Simulation summary

1. diffusion of the Si self-interstitial along the coincidence interface of Si-terminated NiSi2(111) with Ta-terminated WC-type TaN(0001), matched at 7:12 surface cells, rotated by 10.9°, TaN strained by -1% and -1%: RPBE (remark: the same calculation in r2SCAN missed its lab check; an idealized interface; a path might leave an antisite behind; the defect's lowest form includes an antisite, and might come apart) lowest-direction migration energy relative to bulk 0.69 eV, migration barrier in the easiest direction minus the bulk's, plus the segregation energy -2.31 eV
2. diffusion of the pair of substitutional Cu and a vacancy on Ta sites along the (11-22) twin boundary in WC-type TaN: r2SCAN meta-GGA (remark: not checked against measurements; not relaxed in its magnetic state) lowest-direction migration energy relative to bulk -0.19 eV, migration barrier in the easiest direction minus the bulk's, plus the segregation energy -3.66 eV